formula & space group & system & theory & remark & result \\
\hline
In$_{2}$Al$_{2}$N$_{3}$As & Pm & - & r2SCAN & - & density of states within about 0.4 eV of the Fermi level 0.085 states/eV per atom; highest zone-centre vibration of the computed cell 635.1 cm⁻¹ \\
Cu4Ge2SeSTe4 & No. 8 & - & HSE12s+SOC & - & density of states within about 0.4 eV of the Fermi level 0.150 states/eV per atom; energy of mixing from Cu2GeSeTe2 and Cu2GeSTe2 in the Imm2 structure 1.256 meV/atom \\
NbMo$_{4}$ & Fmmm & - & r2SCAN+SOC & - & density of states within about 0.4 eV of the Fermi level 0.503 states/eV per atom \\
AgAu$_{4}$Sn & F$\bar{4}$3m & - & r2SCAN & - & density of states within about 0.4 eV of the Fermi level 0.445 states/eV per atom; highest zone-centre vibration of the computed cell 215.8 cm⁻¹ \\
Ta3Nb2W & Cmmm & - & HSEsol & - & density of states within about 0.4 eV of the Fermi level 0.955 states/eV per atom; highest zone-centre vibration of the computed cell 210.0 cm⁻¹; energy of mixing from Nb5W and Ta5W in the Cmmm structure -2.304 meV/atom \\
Au2Ag8InSb & C2/m & at 10 GPa & r2SCAN+D3(BJ) & doubtful & density of states within about 0.4 eV of the Fermi level 0.218 states/eV per atom \\
V$_{3}$Zn$_{6}$Al$_{2}$Ga & C2/m & at p = 6 GPa & HSE06 & - & density of states within about 0.4 eV of the Fermi level 0.224 states/eV per atom \\
LiCa$_{4}$P$_{3}$N$_{6}$ & Im$\bar{3}$m & using the LiCa$_{4}$B$_{3}$N$_{6}$ cell parameters & SCAN & - & density of states within about 0.4 eV of the Fermi level 0.362 states/eV per atom \\
Mg$_{4}$PtAu$_{3}$Ga$_{2}$ & C2 & - & PBEsol & - & density of states within about 0.4 eV of the Fermi level 0.325 states/eV per atom; highest zone-centre vibration of the computed cell 283.7 cm⁻¹; energy of mixing from Mg2Pt2Ga and Mg2Au2Ga in the Immm structure -0.739 meV/atom \\
TaNb$_{5}$N$_{6}$ & P$\bar{6}$2m & - & HSE06 & - & density of states within about 0.4 eV of the Fermi level 0.144 states/eV per atom; energy of mixing from NbN and TaN in the P63/mmc structure -3.134 meV/atom \\
ordered TaGe$_{0.25}$Si$_{1.75}$ & Pmm2 & using the W$_{4}$GeSi$_{7}$ cell parameters & BEEF-vdW & - & density of states within about 0.4 eV of the Fermi level 0.278 states/eV per atom \\
Eu2Ag6AlGa3 & P-6m2 & - & r2SCAN & - & density of states within about 0.4 eV of the Fermi level 1.201 states/eV per atom; spin polarisation near the Fermi level 66.63 %; largest spin moment on one atom 6.985 μB \\
C16 FeZr$_{2}$ & - & - & PBEsol & - & density of states within about 0.4 eV of the Fermi level 1.093 states/eV per atom; highest zone-centre vibration of the computed cell 254.5 cm⁻¹ \\
Y$_{2}$InSc$_{3}$O$_{6}$ & C2/m & - & AM05 & - & density of states within about 0.4 eV of the Fermi level 0.352 states/eV per atom \\
Mg$_{3}$Zn$_{3}$GeSe$_{8}$ & C2/m & - & r2SCAN-L & - & density of states within about 0.4 eV of the Fermi level 0.253 states/eV per atom \\
Hf$_{3}$ScTi$_{4}$As$_{4}$ & I4mm & using the Hf$_{3}$ScTi$_{4}$P$_{4}$ cell parameters & HSE06 & - & density of states within about 0.4 eV of the Fermi level 0.394 states/eV per atom \\